DFT results

Within PBEsol, ordered Mg0.2Cd0.4Hg0.4Te (I-4m2) (under uniaxial strain of -2% in the [001] direction) is found to have a theoretical direct gap E_g,dir of 0.226 eV.